Computed values

| Formula | Space group | Case | Theory | Remark | Result |
|---|---|---|---|---|---|
| ScSb₃Se₂Te₄ | - | neutral Te-on-Se antisite defect (3-fold site) in a sheet, 20 atoms per supercell | HSE06 hybrid DFT | doubtful | electron affinity 3.89 eV |
| MoS2 | - | Re substituting for Mo in a sheet, 14.3% Re | DFT (PBEsol) | doubtful: the moment doesn't fit the electron count, so bands are partly filled on this k-mesh | net spin moment of the cell 0.554 μB; largest spin moment on one atom 0.162 μB |
| Zr₆FeTe₂ | P31m | Br-for-Te substitution, 1/6 substitution | PET-MAD-S 1.6 (machine-learned potential) | - | substitution energy 1.48 eV |
| Zn₃SSeTe | P3m1 | neutral Te-on-Se antisite defect, 24 atoms per supercell | HSE06@PBE | - | calculated widest gap near the Fermi level 1.368 eV; calculated gap between filled and empty levels 1.368 eV |
| Ge5Si | I-4m2 | B substituting for Si, 1 in 5 | DFT (PBE) | doubtful | substitution energy 0.99 eV |
| K4IBr2Cl | I4/mmm | - | PET-OMat-S (machine-learned potential) | - | formation energy -1.76 eV/atom |
| LiTiO2 | I41/amd | (001) surface, 6.3 Å film | r²SCAN+rVV10 | - | work function 2.23 eV |
| CuPt-ordered InGaAs₂ | R3m | S-for-As substitution (next to 1 Ga and 3 In), 1/14 substitution | DFT (PBEsol) | - | calculated gap between filled and empty levels 0.000 eV |
| SnGeSi | Cm | - | MACE-MPA-0 (machine-learned potential) | - | volume 25.8 Å³/atom |
| MoSi₃C₄ | P3m1 | neutral vacant C site (site 3 of 4), 32 atoms per supercell | DFT (PBE) | - | density of states within about 0.4 eV of the Fermi level 0.285 states/eV per atom |
| In₄AlP₅ (100) | I4̄ | d_slab = 4.6 Å | DFT (PBE) | - | mean distance to the nearest neighbour 2.462 Å; distance between the film's outermost nuclei 3.965 Å; shortest distance between two atoms 2.214 Å |
| Sc₃AlN₄ (010) | C2/m | d_slab = 4.6 Å | HSEsol | - | ionization energy 4.00 eV |